| Formula | Case | Method | Remark | Result |
|---|---|---|---|---|
| amorphous In-Ga mixed oxide with a molar In-to-Ga ratio of 2:1 | O atom (bonded to 3 In and 1 Ga at 1.85 to 2.38 Å), quenched structure 7, no defects | r2SCAN | such values missed their lab check; a learned potential made the glass | quadrupole coupling C_Q of ¹⁷O 3.18 MHz; field-gradient asymmetry η 0.25 |
| a-InGaZnO (In:Ga:Zn = 1:2:1) | O atom (of a hydroxyl; neighbours Ga at 1.87 Å (which has 4 O), Zn at 2.28 Å (3 O), In at 2.41 Å (6 O); H at 0.973 Å; 0.97 Å from the defect) at interstitial H (charge -1; as a hydroxyl; nearest metals Zn at 2.2 Å, Ga at 2.2 Å, In at 2.7 Å, Zn at 2.8 Å and Ga at 3.1 Å) | LAK on r2SCAN geometries | such values missed their lab check; a learned potential made the glass; metals trap two of the electrons, and in HSE06 such forms are almost never as stable as charge +1; the sign means little, as η is near 1 | quadrupole coupling C_Q of ¹⁷O 6.06 MHz; field-gradient asymmetry η 0.94 |
| a-Ga2O3 | O atom (bonded to 3 Ga; 2.73 Å from the defect) at an O vacancy (charge 0; the missing O was bonded to 3 Ga; nearest metals Ga at 1.6 Å, Ga at 1.7 Å, Ga at 1.8 Å, Ga at 3.2 Å and Ga at 3.4 Å) | r2SCAN | such values missed their lab check; a learned potential made the glass | quadrupole coupling C_Q of ¹⁷O 5.53 MHz; field-gradient asymmetry η 0.12 |
| a-InGaZnO (In:Ga:Zn = 2:1:2) | O atom (bonded to 1 In, 1 Ga and 2 Zn; 3.22 Å from the defect) at interstitial H (charge +1; as a hydroxyl; nearest metals Zn at 2.4 Å, Zn at 2.5 Å, Zn at 2.5 Å, In at 2.6 Å and In at 3.0 Å) | r2SCAN | such values missed their lab check; a learned potential made the glass; includes a lasting rearrangement of the glass | quadrupole coupling C_Q of ¹⁷O 1.78 MHz; field-gradient asymmetry η 0.58 |
| amorphous In-Zn mixed oxide with a molar In-to-Zn ratio of 1:3 | O atom (bonded to 2 In and 2 Zn; 2.74 Å from the defect) at an O vacancy with one H 4.1 Å away (charge -1; as H on metal; the missing O was bonded to 1 In and 3 Zn; the metals nearest to the vacant site are In at 1.4 Å, Zn at 1.8 Å, Zn at 2.1 Å, Zn at 2.7 Å and Zn at 3.3 Å) | HSE06 on r2SCAN geometries | such values missed their lab check; a learned potential made the glass; it may ionize in a larger cell; metals trap two of the electrons, and in HSE06 such forms are almost never as stable as charge +1; the sign means little, as η is near 1 | quadrupole coupling C_Q of ¹⁷O 2.07 MHz |
| amorphous In-Zn oxide (In:Zn = 2:1) | O atom (of a hydroxyl; neighbours Zn at 2.10 Å (which has 4 O), In at 2.15 Å (5 O), In at 2.23 Å (5 O); H at 1.016 and 2.27 Å; 1.02 Å from the defect) at two interstitial H from a split H2 (charge 0; as one H on metal and a hydroxyl; the metals nearest to either H are Zn at 1.8 Å, In at 2.0 Å, Zn at 2.5 Å, In at 2.6 Å and In at 2.6 Å) | LAK on r2SCAN geometries | such values missed their lab check; a learned potential made the glass; the sign means little, as η is near 1 | quadrupole coupling C_Q of ¹⁷O -2.83 MHz; field-gradient asymmetry η 0.71 |
| a-InGaZnO (In:Ga:Zn = 3:1:2) | O atom (bonded to 3 In and 1 Zn; 3.51 Å from the defect) at an O vacancy (charge 0; the missing O was bonded to 2 In, 1 Ga and 1 Zn; nearest metals In at 1.7 Å, Ga at 1.8 Å, In at 2.7 Å, Zn at 2.7 Å and Ga at 3.6 Å) | LAK on r2SCAN geometries | such values missed their lab check; a learned potential made the glass | quadrupole coupling C_Q of ¹⁷O -2.17 MHz |
| amorphous Ga-Zn mixed oxide with a molar Ga-to-Zn ratio of 5:1 | O atom (neighbours Ga at 1.78 Å (which has 4 O), Ga at 1.83 Å (6 O); 3.28 Å from the defect) at an O vacancy holding one H (charge +1; as H on metal; the missing O was bonded to 3 Ga; nearest metals Ga at 1.6 Å, Ga at 1.9 Å, Ga at 3.0 Å, Ga at 3.2 Å and Ga at 3.6 Å) | r2SCAN | such values missed their lab check; a learned potential made the glass; includes a lasting rearrangement of the glass; the sign means little, as η is near 1 | quadrupole coupling C_Q of ¹⁷O -4.25 MHz; field-gradient asymmetry η 0.95 |
| amorphous In-Zn mixed oxide with a molar In-to-Zn ratio of 1:1 | O atom (neighbours Zn at 1.95 Å (which has 4 O), Zn at 1.95 Å (4 O), In at 2.08 Å (6 O), In at 2.53 Å (5 O); 2.95 Å from the defect) at an O vacancy holding one H (charge -1; as H on metal; the missing O was bonded to 1 In and 2 Zn; nearest metals Zn at 1.7 Å, Zn at 1.9 Å, In at 2.1 Å, Zn at 3.3 Å and Zn at 3.5 Å) | HSE06 on r2SCAN geometries | such values missed their lab check; a learned potential made the glass; it may ionize in a larger cell; metals trap two of the electrons, and in HSE06 such forms are almost never as stable as charge +1 | quadrupole coupling C_Q of ¹⁷O 2.63 MHz; field-gradient asymmetry η 0.64 |
| a-InGaZnO (In:Ga:Zn = 2:1:1) | O atom (bonded to 1 In and 2 Ga; 3.41 Å from the defect) at interstitial H (charge -1; as a hydroxyl; nearest metals In at 2.4 Å, Ga at 2.5 Å, In at 2.8 Å, In at 2.8 Å and In at 3.2 Å) | LAK on r2SCAN geometries | such values missed their lab check; a learned potential made the glass; it may ionize in a larger cell; metals trap two of the electrons, and in HSE06 such forms are almost never as stable as charge +1; includes a lasting rearrangement of the glass; the sign means little, as η is near 1 | quadrupole coupling C_Q of ¹⁷O 4.61 MHz |
| a-InGaZnO4 | O atom (bonded to 3 In and 1 Zn; 2.70 Å from the defect) at an O vacancy holding one H (charge -1; as H on metal; the missing O was bonded to 2 Ga and 1 Zn; nearest metals Ga at 1.5 Å, Ga at 1.5 Å, Zn at 2.0 Å, Zn at 3.8 Å and In at 3.8 Å) | r2SCAN | such values missed their lab check; a learned potential made the glass; metals trap two of the electrons, and in HSE06 such forms are almost never as stable as charge +1 | quadrupole coupling C_Q of ¹⁷O -2.36 MHz; field-gradient asymmetry η 0.08 |
| a-InGaZnO (In:Ga:Zn = 1:4:1) | O atom (bonded to 2 Ga and 2 Zn at 1.86 to 2.22 Å), quenched structure 5, no defects | HSE06 on r2SCAN geometries | such values missed their lab check; a learned potential made the glass | quadrupole coupling C_Q of ¹⁷O 3.93 MHz |
| a-InGaZnO (In:Ga:Zn = 2:1:3) | O atom (bonded to 2 In and 1 Ga; 3.17 Å from the defect) at an O vacancy holding one H (charge -1; as H on metal; the missing O was bonded to 2 In, 1 Ga and 1 Zn; nearest metals In at 1.8 Å, In at 2.2 Å, Ga at 2.4 Å, Zn at 2.8 Å and Zn at 3.4 Å) | HSE06 on r2SCAN geometries | such values missed their lab check; a learned potential made the glass; it may ionize in a larger cell; metals trap two of the electrons, and in HSE06 such forms are almost never as stable as charge +1; includes a lasting rearrangement of the glass | quadrupole coupling C_Q of ¹⁷O 5.31 MHz |
| a-InGaZnO (In:Ga:Zn = 5:1:3) | O atom (bonded to 3 In and 1 Zn; 3.22 Å from the defect) at interstitial H (charge -1; as a hydroxyl; nearest metals In at 2.5 Å, In at 2.6 Å, In at 2.6 Å, Ga at 2.7 Å and Zn at 3.0 Å) | r2SCAN | such values missed their lab check; a learned potential made the glass; it may ionize in a larger cell; metals trap two of the electrons, and in HSE06 such forms are almost never as stable as charge +1 | quadrupole coupling C_Q of ¹⁷O 1.85 MHz; field-gradient asymmetry η 0.47 |
| a-InGaZnO (In:Ga:Zn = 3:2:1) | O atom (bonded to 1 In and 2 Ga; 3.47 Å from the defect) at interstitial H (charge -1; as a hydroxyl; nearest metals Ga at 2.5 Å, In at 2.7 Å, In at 2.9 Å, In at 2.9 Å and In at 3.0 Å) | HSE06 on r2SCAN geometries | such values missed their lab check; a learned potential made the glass; it may ionize in a larger cell; metals trap two of the electrons, and in HSE06 such forms are almost never as stable as charge +1; includes a lasting rearrangement of the glass | quadrupole coupling C_Q of ¹⁷O -4.43 MHz |
| amorphous Ga-Zn mixed oxide with a molar Ga-to-Zn ratio of 1:1 | O atom (bonded to 1 Ga and 3 Zn at 1.91 to 2.08 Å), quenched structure 7, no defects | HSE06 on r2SCAN geometries | such values missed their lab check; a learned potential made the glass | quadrupole coupling C_Q of ¹⁷O 1.73 MHz |